Computed values

bilayer of α-In2Se3-type Al2Se3 (fourfold side up) on α-In2Se3-type Al2Se3 (fourfold side down) in AbBcA AcBbA stacking, sites lettered from the bottom, anions in capitals
functional: optB86b-vdW
remark: not checked against measurements; sensitive to the choice of valence shells
energy difference relative to the AbBcA BaCcB stacking configuration: 74.60 meV per unit cell
interlayer spacing d (between the facing atomic planes): 3.859 Å